Calculated properties

r2SCAN+rVV10 predicts that Ag2GeRaS4 [I-42m] has a density of 5.57 g/cm³, an energy above competing phases of -26 meV/atom and a cohesive energy of 3.95 eV/atom.
DFT-r2SCAN predicts that BCuHg2Se4 [I-42m] has a density of 7.25 g/cm³, an energy above competing phases of 77 meV/atom and a cohesive energy of 2.80 eV/atom.
DFT-r2SCAN predicts that ScHf5N5 [C2/m] has a density of 12.12 g/cm³, an energy above competing phases of 32 meV/atom, a cohesive energy of 7.25 eV/atom and a states at Fermi level of 0.34 per eV per atom.
r2SCAN+rVV10 predicts that CuPbS3Y [Pnma] has a density of 5.90 g/cm³, an energy above competing phases of -12 meV/atom and a cohesive energy of 4.79 eV/atom. In experiments on CuPbS3Y (orthorhombic), the density is 5.818 g/cm³ (calculated from lattice parameters, X-ray diffraction).
r2SCAN+rVV10 predicts that In2Se4Te [C2/m] has a density of 5.57 g/cm³, an energy above competing phases of 16 meV/atom and a cohesive energy of 3.13 eV/atom.
DFT-r2SCAN predicts that AlGe3Mo2 [P1] has a density of 8.08 g/cm³, an energy above competing phases of 17 meV/atom, a cohesive energy of 4.60 eV/atom and a states at Fermi level of 0.30 per eV per atom.
r2SCAN+rVV10 predicts that stannite Cu2HgGeTe4 [I-42m] has a density of 6.70 g/cm³, an energy above competing phases of 3 meV/atom and a cohesive energy of 2.99 eV/atom. In experiments on it, the density is 6.743 g/cm³ (tetragonal, calculated from X-ray cell).
DFT-r2SCAN predicts that KNbO9Ti3 [Pmn21] has a density of 3.86 g/cm³, an energy above competing phases of 5 meV/atom and a cohesive energy of 6.48 eV/atom.
r2SCANh gives Cu16Ge8Hg7S32Sr [Cm] a density of 5.32 g/cm³ and an energy above competing phases of 14 meV/atom.
DFT-r2SCAN predicts that Mn4N4Na [I4/m] has a density of 5.09 g/cm³, a cohesive energy of 4.20 eV/atom and a states at Fermi level of 0.339 per eV per atom.
DFT-r2SCAN predicts that HfZr5BC5 [C2/m] (no spin) has a density of 7.39 g/cm³, a cohesive energy of 7.50 eV/atom and a states at Fermi level of 0.223 per eV per atom.
DFT-r2SCAN predicts that Cu3O6Sc [Cmmm] has a density of 5.43 g/cm³, an energy above competing phases of 51 meV/atom and a cohesive energy of 4.66 eV/atom.
DFT-r2SCAN predicts that Ba3S7Ta2 [I4/mmm] has a density of 5.59 g/cm³, an energy above competing phases of 41 meV/atom, a cohesive energy of 5.40 eV/atom and a states at Fermi level of 0.21 per eV per atom.
DFT-r2SCAN predicts that AsO5V [P21/c] has a density of 4.01 g/cm³, an energy above competing phases of 6 meV/atom and a cohesive energy of 4.93 eV/atom.
r2SCAN+U gives Mg8Mn3O11 [R-3m] a density of 4.14 g/cm³ and an energy above competing phases of 14 meV/atom.
DFT-r2SCAN predicts that P2V [C2/m] has a density of 4.58 g/cm³, an energy above competing phases of 0 meV/atom, a cohesive energy of 4.47 eV/atom and a states at Fermi level of 0.11 per eV per atom. In experiments on it, the density is 4.557 g/cm³ (X-ray).